Computed values

When SnTiGe2Te2 [P4mm] (+2.4% uniaxial strain along [001]) is calculated with DFT (PBEsol), the mean transverse strain is -0.735 %.

We ran PET-MAD-S 1.6 (machine-learned potential) on Ba2PbS3 [P-3m1] and found that its lowest optical phonon at the zone centre (negative if imaginary) is 31.47 cm⁻¹.

We ran r2SCAN meta-GGA on tetragonal ordered BeS0.5Se0.5 [P-4m2] (pressure: 2 GPa) and found that its computed band gap is 2.93 eV.

When rhombohedral Ir2NiPt2 [R-3m] is calculated with DFT (PBEsol), the density of states within about 0.2 eV of the Fermi level is 1.384 states/eV per atom, the spin polarisation near the Fermi level is -19.13 %, the shear modulus (Hill average) is 141.3 GPa, the Young's modulus (Hill average) is 367.2 GPa, the elastic constant C11 is 530.8 GPa and the elastic constant C12 is 220.8 GPa.